DFT results

With LAK, we obtain for BaCrO4 (space group I4_1/a, No. 88) a hole effective mass (harmonic mean over directions) of 2.437 m0. Calculations on Zr2GePTe2 (space group P-4m2, No. 115) with MS-PBEl (remark: doubtful: it includes the strain energy of another functional's geometry) yield a formation energy of -0.92 eV atom⁻¹. With r2SCAN, we obtain for ScTaPt4Ga2 (space group P-6m2) (at 6 GPa) a V/N of 16.2 Å^3/atom. Calculations on Mg7Sn (space group P-6m2) with LDA (remark: doubtful) yield an average DOS within approximately ±0.2 eV of the Fermi level of 0.444 states/eV per atom. With PBEsol, we obtain for FeCo7 (space group Pmmm, No. 47) a formation energy of 0.02 eV atom⁻¹. With PET-OMat-S (machine-learned potential), we obtain for Ir8Ni (space group I4/mmm, No. 139) (-0.75% uniaxial strain along [100]) a V/N of 14.1 Å^3/atom. Calculations on PbSnSb2O8 (space group C2/m) with MACE-MPA-0 (machine-learned potential) (remark: without LO-TO splitting) yield a highest-frequency Γ mode without LO–TO splitting of 743 1/cm. Calculations on RhIn3 (space group P4_2/mnm, No. 136) with HSE06 yield a calculated E_gap of 0.00 eV.